Mo3Ge4Si2 (space group C2/m, #12) | PBEsol | density of states within about 0.4 eV of the Fermi level: 0.204 states/eV per atom